Simulation summary

Calculations on Hf₂CN in P4/mmm, No. 123 with DFT-PBE yield an average volume per atom of 11.9 Å³ per atom. With WC, we obtain for the InCu₃O₂ (0001) surface in R3̄m, No. 166 (d_slab = 6.5 Å) (remark: doubtful: it includes the strain energy of another functional's geometry) a surface formation energy of 0.22 J/m^2. Calculations on FeNiB2 in Pmc21 with DFT-r2SCAN (remark: doubtful) yield a N(E) within ~0.2 eV of E_F of 0.172 states/eV per atom. With DFT-PBE, we obtain for Cᵢ⁰ in alpha-Ta₂C in P3̄m1, No. 164 (27-atom supercell at -1.5% equibiaxial strain parallel to (0001), C-rich growth conditions) (remark: doubtful: it includes the strain energy of another functional's geometry) a formation energy E_f of -0.44 eV. Calculations on the Hf₂TiCN₂ (010) surface in Imm2, No. 44 (d_slab = 4.5 Å) with PET-OMat-S (machine-learned potential) yield a surface formation energy of 1.35 J/m^2. Calculations on C_N (site 2 of 8) in GeSi₂N₄ in Pm, No. 6 (doped with 12.5% carbon) with DFT-r2SCAN yield an a-axis lattice constant of 7.900 Å, a b lattice parameter of 2.937 Å, a lattice parameter c of 7.865 Å, a ⟨d_NN⟩ (dopant site, 3-fold coordination) of 1.865 Å and a relative change in mean atomic volume of 2.515 %. With PBE+D3(BJ), we obtain for Ag₂BrI in P4mm, No. 99 a calculated energy band gap of 1.01 eV. With HSEsol, we obtain for YSc₂In₂N₅ in R3m, No. 160 a calculated largest spacing between adjacent energy levels near the Fermi level of 2.207 eV and a calculated HOMO-LUMO gap of 2.207 eV.